When gaseous GeF2(OH)2⁺ (doublet, cation of: difluorodihydroxygermane) is calculated with ωB97X-D3(BJ), the O-Ge-O angle is 93 degrees. When a substitutional cobalt atom in diamond cubic elemental silicon (Fd-3m) (charge -1, spin 1, about Cs symmetry, nucleus: Si with 1 Co at 2.31 Å and 3 Si at 2.34 to 2.35 Å, 2.31 Å from the atom with the most spin) is calculated with PBEsol on HSE06 geometries, the net spin on the atom (in its Voronoi cell) is 0.124 electrons. We ran rev-vdW-DF2 on the band of the bend of SiH bonded to two Cl and O (the lower in wavenumber of 2 such; one mode per cell) at the reacting site after the step O-H* + SiHCl3 → O-SiHCl2* + HCl on amorphous SiO2 with 4.1 OH per nm² (1.5 nm² cell) (remark: such values missed their lab check in r2SCAN+rVV10; one small patch, and a learned potential made the glass; the product may have lower forms) and found that its harmonic wavenumber is 771 cm-1. When F interstitial at the 60° 1/2⟨110⟩ dislocation in metallic rhodium (Fm-3m) (Burgers vector b = 1/2⟨110⟩, ξ = ⟨110⟩, glide on (111), linear defect density of 1 per 8.0 Å) is calculated with DFT-PBEsol, the distance from F to its nearest atom (in the bulk) is 1.97 Å and the Löwdin charge of F (in the bulk) is -0.39 e. When interstitial C at the (211) twin boundary in θ-CuAl2 (boundary loaded with 2.71 solute atoms per nm²) is calculated with LAK + Landauer transport (remark: the same calculation in r2SCAN missed its lab check on pure metals' clean boundaries; may include another fault beside the boundary; the solute changed the boundary's structure; may not be converged), the specific resistance added to the clean boundary's is 0.207 fΩ m², the specific resistance is 1.16 fΩ m², the mean electron reflection probability is 51.8 % and the Landauer conductance per area is 0.4488 ×10¹⁵ S/m². When half-Heusler MgNiSb (F-43m) is calculated with r2SCAN + Boltzmann transport (remark: this method missed its lab check), the electron mean free path at 295 K, as ρλ over the phonon-limited resistivity is 12.2 nm and the current-weighted electron mean free path at 295 K is 13.3 nm. When a Cl atom (in Cl4Mo; bonded to Mo, and to Ti of the surface; one of 4 alike) of the adsorbed product of the step MoCl5 → MoCl4* + Cl* on clean TiN(100) (surface concentration Γ = 0.86 nm⁻²) is calculated with r2SCAN on r2SCAN+rVV10 geometries (remark: the product may have lower forms), the Bader charge of Cl (ground state) is -0.63 e, the Bader charge of Cl (with the core hole, counting its charge) is -0.05 e, the adsorbate's gain of Bader electrons with the core hole (which overstates the charge transfer) is 0.75 and the range of the initial-state Cl 2p3/2 shifts over the like atoms (highest less lowest) is 0.19 eV. We ran r2SCAN+rVV10 on SiCl₄ on (2×1) Si₀.₅Ge₀.₅(100) with the dimer dangling bonds saturated by chlorine, one Cl per dimer atom (non-dissociative adsorption, θ = 0.82 nm⁻²) (remark: one random arrangement of the alloy) and found that its net Bader charge on the adsorbate is 0.00 e and its vacuum level shift on adsorption is 0.02 eV.